nickel cobalt oxide (NiCoO2) (R-3m), +3.6% (0001) biaxial strain, out-of-plane dimension fixed | rigid-ion Morse (force field) (remark: without LO-TO splitting) | highest phonon wavenumber at q = 0 (without LO–TO splitting): 785 cm^-1
rock-salt lead selenide | rev-vdW-DF2 (remark: without LO-TO splitting) | highest phonon wavenumber at q = 0 (without LO–TO splitting): 48 cm^-1; vs experiment: zone-centre TO phonon = 44 cm⁻¹ (NaCl type, 77 K)
intermetallic CuAuSn (I4/mmm) | DFT (PBEsol) (remark: without LO-TO splitting) | highest phonon wavenumber at q = 0 (without LO–TO splitting): 182 cm^-1
A15 trivanadium silicide, uniaxial [111] strain of +0.8% | r2SCAN meta-GGA (remark: without LO-TO splitting) | highest phonon wavenumber at q = 0 (without LO–TO splitting): 356 cm^-1
barium aluminate (Ama2) | DFT (PBEsol) (remark: without LO-TO splitting) | highest phonon wavenumber at q = 0 (without LO–TO splitting): 920 cm^-1
cubic antiperovskite Ca3SnO, uniaxial [111] strain of -3% | CHGNet 0.3.0 (machine-learned potential) (remark: without LO-TO splitting) | highest phonon wavenumber at q = 0 (without LO–TO splitting): 170 cm^-1
Cd2HgZn2Te5 (R3m) | PET-OMAD-S+D3(BJ) (machine-learned potential) (remark: without LO-TO splitting) | highest phonon wavenumber at q = 0 (without LO–TO splitting): 198 cm^-1
ordered Rb2Se0.5S2.5 (Cm) | DFT (PBEsol) (remark: without LO-TO splitting) | highest phonon wavenumber at q = 0 (without LO–TO splitting): 445 cm^-1
NbV2SiC4 (P3m1) | r2SCAN meta-GGA (remark: without LO-TO splitting) | highest phonon wavenumber at q = 0 (without LO–TO splitting): 749 cm^-1
sodium lanthanum thallium iodide (Na2LaTlI6) (R3), at a pressure of 1 GPa | DFT (PBEsol) (remark: without LO-TO splitting) | highest phonon wavenumber at q = 0 (without LO–TO splitting): 162 cm^-1
Au3In (Pmmn), +1.5% biaxial strain in the (001) plane, other dimensions held | MACE-MPA-0 (machine-learned potential) (remark: without LO-TO splitting) | highest phonon wavenumber at q = 0 (without LO–TO splitting): 111 cm^-1
gold silver indium antimonide (Au2Ag8InSb) (C2/m), at a pressure of 5 GPa | r2SCAN meta-GGA (remark: without LO-TO splitting) | highest phonon wavenumber at q = 0 (without LO–TO splitting): 172 cm^-1